First-principles data

Crystal	Symmetry	Functional	Mean density of states in a window of roughly ±0.4 eV centred on EF [states/eV per atom]
PtAgCuIn	Pmmm	DFT (LDA)	0.363